Computed values

* GaAl2P3 [Cc]: HSE06 hybrid DFT high-frequency dielectric constant 7.76, n 2.78, double refraction 0.002, normal-incidence reflectance below the band gap 0.222, electronic part of the polarisability (α_el) 20.3 Å³ per formula unit
* orthorhombic Li₂Ga₂GeS₆ [Fdd2]: r2SCAN meta-GGA Frohlich constant for electrons 2.46, binding energy of the electron polaron 97 meV, effective mass of the electron polaron 2.3 m_0, hole Fröhlich parameter α_h 2.23, binding energy of the hole polaron 88 meV, m_pol (holes) 1.8 m_0
* cubic V-Sn compound V₃Sn [Pm3̄n], 2p core orbital of vanadium, reference: vanadium, in space group 229: r2SCAN meta-GGA XPS binding energy referenced to E_F 511.99 eV, core-level binding energy shift -0.11 eV, initial-state contribution to the core-level shift 0.15 eV, screening contribution to ΔE_B -0.26 eV
* monoclinic Sr₂AlGeP [P2₁/m]: r²SCAN+rVV10 largest phonon frequency in the Brillouin zone 483 1/cm, ω_LO,max at Γ 482 1/cm, average phonon wavenumber 172 1/cm, θ_D (from mean phonon frequency) 329 K, largest frequency gap in the phonon band structure 123 1/cm, zero-point energy 31.9 meV atom⁻¹
* hexagonal gadolinium copper oxide (GdCuO₂) [P6₃/mmc]: DFT (PBEsol) largest ω_LO among the polar modes 702 1/cm
* cubic perovskite RbMgF₃ [Pm3̄m], mobile electrons: r²SCAN + SOC Seebeck coefficient at 300 K and a carrier concentration of 1e+18 cm⁻³ -398 uV/K, Seebeck coefficient at 300 K and a carrier concentration of 1e+19 cm⁻³ -208 uV/K, Seebeck coefficient at 300 K and a carrier concentration of 1e+20 cm⁻³ -65 uV/K
* C5H5N2NaO4 [P-1], electrons: r²SCAN + SOC (remark: The electrons are so heavy that they may hop rather than move in bands, which the calculation assumes) maximum S²σ/τ at 300 K 6.7 ×10¹⁰ W/(m K² s), maximum S²σ/τ at 600 K 9.6 ×10¹⁰ W/(m K² s), maximum S²σ/τ at 900 K 10 ×10¹⁰ W/(m K² s)
* monoclinic In₂Te₂Se [Cc]: r²SCAN and r²SCAN+rVV10 high-frequency dielectric constant 8.08, ε_ion 4.35, n 2.84, double refraction 0.084, normal-incidence reflectance below the band gap 0.230, electronic part of the polarisability (α_el) 28.5 Å³ per formula unit
* chalcopyrite ZnSnN₂: r2SCAN meta-GGA root-mean-square displacement of Zn along one axis at 298 K 0.078 Å, root-mean-square displacement of Sn along one axis at 298 K 0.066 Å, root-mean-square displacement of N along one axis at 298 K 0.073 Å
* monoclinic PdSiSeS₂ [C2/m], at 300 K: r²SCAN+rVV10 κ_L along a in a single 100 nm grain 0.96 W/m-K, single-grain lattice thermal conductivity κ_l (b axis, 100 nm grain) 22 W/m-K, κ_L along c in a single 100 nm grain 0.91 W/m-K
* monoclinic Al₁₀Si₂O₁₉ [Pm], hole carriers: HSE06 + SOC (remark: The holes are so heavy that they may hop rather than move in bands, which the calculation assumes) Seebeck coefficient at 600 K and a carrier concentration of 1e+18 cm⁻³ 796 uV/K, Seebeck coefficient at 600 K and a carrier concentration of 1e+19 cm⁻³ 597 uV/K, Seebeck coefficient at 600 K and a carrier concentration of 1e+20 cm⁻³ 398 uV/K, Seebeck coefficient at 600 K and a carrier concentration of 1e+21 cm⁻³ 190 uV/K
* monoclinic CaCoSi₂O₆ [C2/c]: r²SCAN+U and HSE06 static dielectric constant ε_0 8.4; vs observed: static permittivity = 8.94 (ceramic, at 1 MHz, 93.6% dense, not porosity corrected)